Simulation summary

OH-terminated amorphous SiO$_{2}$ (4.1 OH nm⁻²), tetrakis(dimethylamido)hafnium adsorbed on a full inhibitor layer of dichlorodimethylsilane (bound by SiMe2Cl2 + H* → SiC2H6Cl* + HCl; 2.8 per nm²), less one molecule per cell,, 1.45 nm² periodic slab, gas held at 10 Pa
functional: transition-state theory on ωB97M-V//r2SCAN+rVV10
remark: not checked against measurements; one patch of a glass that a learned potential made; the slab has a lower form; with estimated vibrations
base-10 logarithm of the equilibrium fractional coverage of the intact adsorbate at 250 °C, without reactions: -7.4